- O vacancy with added H near the amorphous Al2O3/amorphous InGa3Zn2O8 interface, 2.6 Å deep in a-InGa3Zn2O8, measured from interface 1: HSE06 (remark: one site in one model; shallow levels aren't counted; the passivant doesn't stay bonded at the defect; includes a wider rearrangement of the stack) preferred charge state for a Fermi level at the valence band top of amorphous InGa3Zn2O8 3 e, charge state of lowest formation energy at the conduction band minimum of amorphous InGa3Zn2O8 1 e
- oxygen vacancy with 2 incorporated fluorine atoms near the interface of amorphous HfO2 on amorphous InGa3Zn2O8, 0.1 Å deep in a-HfO2, measured from interface 2: HSE06 (remark: one site in one model; shallow levels aren't counted; includes a wider rearrangement of the stack) preferred charge state for a Fermi level at the valence band top of amorphous InGa3Zn2O8 2 e, charge state of lowest formation energy at the conduction band minimum of amorphous InGa3Zn2O8 0.00 e